At the hybrid DFT (HSE06) level, UAgGa (P63/mmc) shows a total magnetic moment per atom of 1.07 μ_B/atom.
At the DFT (LDA) level, PrPtPdIn (P63mc) shows a total magnetic moment per atom of 0.52 μ_B/atom.